DFT results

A surface O atom (bonded to 2 Hf, and to Si of the adsorbate; level with the adsorbate-free surface's top heavy atom) beside reacted SiH3(NiPr2) (split into C6H16NSi (on Hf and O) and H (on Hf)) on pristine (001) facet of m-HfO₂ (at a coverage of 0.95/nm²) was studied in r2SCAN ΔSCF on r2SCAN+rVV10 geometries (remark: its lab check passed, but had no case like this; the surface is metastable, as it has a lower form; other products may be lower), where its EB(O 1s) (adsorbate-free surface E_vac = 0, calibrated to one experimental line) equals 537.14 eV, its oxygen 1s core-electron binding energy shift (ΔCEBE) from the same level in the substrate equals 1.09 eV, its initial-state term of ΔEB(O 1s) relative to the substrate line equals 0.58 eV and its final-state relaxation term in BE(O 1s) − BE(substrate O 1s) equals 0.51 eV.

Within r2SCAN ΔSCF on r2SCAN+rVV10 geometries, an O atom (in C2H6GaO3; bonded to 2 O) of the adsorbed product of the step O-GaMe2* + O3 → O-GaMe(OOOMe)* (earlier: GaMe3 binds at O-H and loses Me as CH4) on (101) surface of α-cristobalite SiO₂ with a single-silanol density of 4.9 nm⁻² (at a coverage of 0.61/nm²) (remark: its lab check passed, but had no case like this; the product may have lower forms; less sure, as electrons probably drifted into a level that the hole pulls down) is found to have an EB(O 1s) (adsorbate-free surface E_vac = 0, calibrated to one experimental line) of 540.09 eV, an oxygen 1s core-electron binding energy shift (ΔCEBE) from the same level in the substrate of 2.12 eV and a final-state relaxation term in BE(O 1s) − BE(substrate O 1s) of -0.37 eV.

Within PBEsol ΔSCF on r2SCAN+rVV10 geometries, a surface O atom (bonded to H and 2 Zn; accepting an H bond from O; 0.2 Å above the adsorbate-free surface's top heavy atom; one of 2 alike) beside intact adsorbed SiMe2(NMe2)2 on hydroxyl-terminated wurtzite ZnO(0001) with bridging OH at a surface density of 5.6 nm⁻² (at a coverage of 0.92/nm²) (remark: its lab check passed, but had no case like this; the slab has an unscreened polarization field; the slab's own field lowers the top's lines by roughly 0.2 eV against the substrate's; a bond of the surface opens) is found to have an EB(O 1s) (adsorbate-free surface E_vac = 0, calibrated to one experimental line) of 534.46 eV and an oxygen 1s core-electron binding energy shift (ΔCEBE) from the same level in the substrate of 0.94 eV.

Within r2SCAN ΔSCF on r2SCAN+rVV10 geometries, a surface O atom (bonded to H and Ti, and to Ti of the adsorbate; 0.4 Å above the adsorbate-free surface's top heavy atom) beside the adsorbed product of the step O-H* + Ti(OMe)4 → O-Ti(OMe)3* + MeOH on TiO₂(001) (anatase, hydroxylated, terminal OH at 4.7 nm⁻²) (at a coverage of 0.78/nm²) (remark: its lab check passed, but had no case like this; the real surface's full reconstruction is left out; the product may have lower forms) is found to have an EB(O 1s) (adsorbate-free surface E_vac = 0, calibrated to one experimental line) of 537.70 eV, an oxygen 1s core-electron binding energy shift (ΔCEBE) from the same level in the substrate of 2.05 eV, an initial-state term of ΔEB(O 1s) relative to the substrate line of 0.59 eV and a final-state relaxation term in BE(O 1s) − BE(substrate O 1s) of 1.46 eV.

Within PBEsol ΔSCF on r2SCAN+rVV10 geometries, a surface O atom (bonded to 3 Zr, and to Si of the adsorbate; 1.1 Å below the adsorbate-free surface's top heavy atom) beside intact adsorbed SiH4 on hydroxylated monoclinic ZrO₂ (-111) facet with 4.5 μ-OH groups per nm² (at a coverage of 0.75/nm²) (remark: its lab check passed, but had no case like this; a bond of the surface opens) is found to have an EB(O 1s) (adsorbate-free surface E_vac = 0, calibrated to one experimental line) of 535.11 eV and an oxygen 1s core-electron binding energy shift (ΔCEBE) from the same level in the substrate of 0.28 eV.

Within r2SCAN ΔSCF on r2SCAN+rVV10 geometries, an O atom (in C4H10O3P; bonded to P, and to Ti of the surface; one of 2 alike) of reacted BuPO3H2 (split into C4H10O3P (on Ti) and H (on Ti)) on bare (100) face of TiN (at a coverage of 0.56/nm²) (remark: its lab check passed, but had no case like this; other products may be lower) is found to have an O 1s binding energy (referenced to the Fermi level, calibrated to one measured line) of 531.54 eV.

A surface O atom (bonded to H and 2 Al, and to Al of the adsorbate; 0.1 Å above the adsorbate-free surface's top heavy atom) beside the adsorbed product of the step (O)2AlMe* + H2O → (O)2Al(OH)* + CH4 (earlier: AlMe3 monomer binds at O-H and loses Me as CH4, then the grafted group loses Me as CH4 to another O-H) on surface-hydroxylated (0001) α-Al₂O₃ (areal density of bridging OH = 15.3 nm⁻²) (at a coverage of 0.73/nm²) was studied in r2SCAN ΔSCF on r2SCAN+rVV10 geometries (remark: its lab check passed, but had no case like this; the product may have lower forms), where its EB(O 1s) (adsorbate-free surface E_vac = 0, calibrated to one experimental line) equals 537.31 eV, its oxygen 1s core-electron binding energy shift (ΔCEBE) from the same level in the substrate equals 3.07 eV, its initial-state term of ΔEB(O 1s) relative to the substrate line equals 2.20 eV and its final-state relaxation term in BE(O 1s) − BE(substrate O 1s) equals 0.87 eV.

An O atom (bonded to O and Ga of the surface; accepting an H bond from O) of reacted atomic O (turned into HO2 (with OH from the slab, on Ga)) on hydroxylated (010) face of beta-Ga₂O₃ bearing 5.8 terminal and 5.8 bridging OH groups per square nanometer (at a coverage of 0.73/nm²) was studied in HSE06 ΔSCF on r2SCAN+rVV10 geometries (remark: its lab check passed, but had no case like this; other products may be lower; less sure, as electrons probably drifted into a level that the hole pulls down), where its EB(O 1s) (adsorbate-free surface E_vac = 0, calibrated to one experimental line) equals 537.52 eV and its oxygen 1s core-electron binding energy shift (ΔCEBE) from the same level in the substrate equals 1.77 eV.

An O atom (bonded to C; one of 4 alike) of intact adsorbed Mo(CO)6 on uncovered (100) face of copper (at a coverage of 0.99/nm²) was studied in r2SCAN ΔSCF on r2SCAN+rVV10 geometries (remark: its lab check passed, but had no case like this; at best metastable, as a reacted form is lower), where its O 1s binding energy (referenced to the Fermi level, calibrated to one measured line) equals 532.75 eV.

A surface O atom (bonded to 4 La; 1.3 Å below the adsorbate-free surface's top heavy atom; one of 2 alike) beside reacted Si2Cl6 (split into Cl4Si2 (on La and O) and 2 × Cl (on La)) on pristine (0001) facet of hexagonal-phase La₂O₃ (at a coverage of 0.83/nm²) was studied in PBEsol ΔSCF on r2SCAN+rVV10 geometries (remark: its lab check passed, but had no case like this; other products may be lower; a little less sure, as it converged slowly), where its EB(O 1s) (adsorbate-free surface E_vac = 0, calibrated to one experimental line) equals 533.22 eV.